r2SCAN run on Rh4 Ti1 (I4/m), (231)-oriented surface finished: surface energy = 2.47 J/m2
G0W0@r²SCAN, before the exciton run on Al1 O5 Sr1 Ta1 (C2/c) finished: calculated band gap by G0W0, before the exciton = 6.32 eV
RPBE run on B2 CoGa (Pm-3m), (110)-oriented surface finished: adsorption energy of H by RPBE = -0.29 eV, adsorption energy of N by RPBE = 0.45 eV, adsorption energy of H less that of N by RPBE = -0.74 eV
r2SCAN run on Ni5 Pt1 (Cmmm) finished: mean energy of a set of vacancies = 1.21 eV
r2SCAN run on Sc3MgPt2 (Fd-3m) finished: density = 7.97 g/cm³, cohesive energy = 5.14 eV/atom, states at Fermi level = 0.91 per eV per atom
HSE06 run on HfVO4 (P2/c) finished: calculated least direct gap = 2.94 eV, calculated band gap with spin-orbit coupling = 2.78 eV
r2SCAN run on Ca1 Cu2 S2 (P-3m1) finished: density-of-states mass of the electrons = 0.23 mₑ, density-of-states mass of the holes = 1.49 mₑ, electrons' least distance to the next band, among the states near their edge = 0.86 eV, electron mass in the lightest direction = 0.21 mₑ, electron mass in the heaviest direction = 0.25 mₑ, distance from the electrons' edge to the other spin's = 0.00 eV
HSE06 run on Y3MoO6 (R-3) finished: calculated least direct gap = 3.24 eV, calculated band gap with spin-orbit coupling = 3.17 eV, density = 5.43 g/cm³